The (100) surface of marcasite-type RuAs2 (Pnnm) (5.4 Å film) was studied in PET-MAD-S 1.6 (machine-learned potential), where its surface energy equals 2.08 J/m².

BaNa9(11-20) (P-6m2) (film thickness 7.8 Å) was studied in WC (remark: doubtful: it includes the strain energy of another functional's geometry), where its surface energy equals 0.35 J/m².

Within PBEsol+D3(BJ), tetragonal strontium disilicide(110) (film thickness 4.7 Å) (remark: doubtful: it includes the strain energy of another functional's geometry) is found to have a surface energy of 1.03 J/m².

CoPdNi(11-20) (P3m1) (film thickness 7.8 Å) was studied in EAM (force field), where its surface energy equals 1.86 J/m².

CoWP(001) (Pnma) (film thickness 6.7 Å) was studied in PBE, where its surface energy equals 2.45 J/m².

Within r2SCAN, the (10-10) surface of breithauptite (NiSb) (P63/mmc) (10.3 Å film) (remark: doubtful: it includes the strain energy of another functional's geometry) is found to have a surface energy of 0.89 J/m².

Experiment gives GaP (zinc-blende, F-43m) a surface energy of 1.9 J/m² ((110) face). Within PBEsol, the (11-20) surface of wurtzite GaP (P63mc) (9.6 Å film) is found to have a surface energy of 0.78 J/m².

Within LDA, the (001) surface of FeB-type TiSi (Pnma) (9.9 Å film) (remark: doubtful: it includes the strain energy of another functional's geometry) is found to have a surface energy of 2.83 J/m².

Within PBE, the (100) surface of GaBP2 (P-4m2) (8.8 Å film) is found to have a surface energy of 0.88 J/m².

ordered GeS0.2Te0.8(010) (Cm) (film thickness 4.2 Å) was studied in PET-MAD-S 1.6 (machine-learned potential), where its surface energy equals 0.21 J/m².

AuCuSn8(010) (C222) (film thickness 5.8 Å) was studied in r2SCAN (remark: doubtful: it includes the strain energy of another functional's geometry), where its surface energy equals 0.34 J/m².

W2MoSi6(001) (C222) (film thickness 6.6 Å) was studied in PET-OMAD-S+D3(BJ) (machine-learned potential), where its surface energy equals 2.93 J/m².

The (11-20) surface of La2Au2SnAs (P-6m2) (7.0 Å film) was studied in PBE, where its surface energy equals 0.81 J/m².

LaSO(110) (Cmce) (film thickness 10.7 Å) was studied in revTPSS (remark: doubtful: it includes the strain energy of another functional's geometry), where its surface energy equals 0.93 J/m².

Experiment gives Si3N4 (phase not stated) a mean surface energy of 1.8 J/m² (powder, clean, not oxidised). The (0001) surface of beta-Si3N4 (P63/m) (7.3 Å film) was studied in PBEsol, where its surface energy equals 2.90 J/m².

Within r2SCAN, Ag2CuAl2(010) (Immm) (film thickness 5.9 Å) (remark: doubtful: it includes the strain energy of another functional's geometry) is found to have a surface energy of 1.24 J/m².

Within rSCAN, ordered Ga0.5Al0.5P(11-20) (P3m1) (film thickness 3.8 Å) (remark: doubtful: it includes the strain energy of another functional's geometry) is found to have a surface energy of 0.73 J/m².

ordered Zr0.5Ti0.5Ge0.5Si1.5(100) (C2) (film thickness 8.6 Å) was studied in LDA, where its surface energy equals 1.80 J/m².

Within PBE, ordered GaAs0.6Sb0.4(010) (Cm) (film thickness 4.2 Å) is found to have a surface energy of 0.39 J/m².

The (001) surface of orthorhombic PtSi (Pnma) (14.8 Å film) was studied in rev-vdW-DF2 (remark: doubtful: it includes the strain energy of another functional's geometry), where its surface energy equals 1.78 J/m².

The (010) surface of Pb2STe (C2/m) (11.0 Å film) was studied in PET-OMAD-S (machine-learned potential), where its surface energy equals 0.42 J/m².

Cr3GeN(100) (P-421m) (film thickness 10.6 Å) was studied in LDA (remark: doubtful: it includes the strain energy of another functional's geometry), where its surface energy equals 2.64 J/m².

Within WC, wurtzite aluminium antimonide(11-20) (film thickness 10.9 Å) (remark: doubtful: it includes the strain energy of another functional's geometry) is found to have a surface energy of 0.59 J/m².

Ca2Y2CAs2(11-20) (P-6m2) (film thickness 10.4 Å) was studied in PET-OMat-S (machine-learned potential), where its surface energy equals 0.71 J/m².